{"compound": "tetragonal Ta3Mo5", "space_group": "I4mm, No. 107", "system": "(100) face, 9.0 Å film", "method": "r2SCAN+SOC", "work function [eV]": 4.59}